DFT results

Formula	Case	Theory	Remark	Nuclear quadrupole interaction constant C_Q(¹¹⁵In) [MHz]	Quadrupolar asymmetry parameter η_Q
amorphous InGaZnO4	In atom (with a share of the trapped electrons; neighbours O at 2.18, 2.19, 2.21, 2.24 and 2.40 Å; nearest metal In at 2.81 Å; 5.38 Å from the defect) at interstitial H (charge -1; as a hydroxyl; nearest metals Zn at 2.2 Å, Zn at 2.3 Å, Ga at 2.4 Å, In at 2.7 Å and In at 3.0 Å)	r2SCAN	such values missed their lab check, which had only other elements; a learned potential made the glass; it may ionize in a larger cell; metals trap two of the electrons, and in HSE06 such forms are almost never as stable as charge +1; includes a lasting rearrangement of the glass	216	0.66